Calculated properties

r2SCAN gives ScMgPd2Al4 (space group Amm2, no. 38) a nearest neighbours (Pd–Al) of 2.52 Å, a nearest neighbours (Mg–Pd) of 2.68 Å and a nearest neighbours (Sc–Pd) of 2.69 Å. r2SCAN+U predicts that SrNi2Sn2O7 (space group I4/mmm, no. 139) has a nearest neighbours (Sn–O) of 1.99 Å, a nearest neighbours (Ni–O) of 2.07 Å and a nearest neighbours (Sr–O) of 2.89 Å. r2SCAN gives ordered Mg0.25Zn0.75Pd (space group P4/mmm, no. 123) a nearest neighbours (Pd–Zn) of 2.63 Å and a nearest neighbours (Mg–Pd) of 2.69 Å. r2SCAN gives CuV2Se2S2 (space group F-43m, no. 216) a nearest neighbours (Cu–S) of 2.24 Å, a nearest neighbours (Cu–Se) of 2.34 Å and a nearest neighbours (V–S) of 2.36 Å.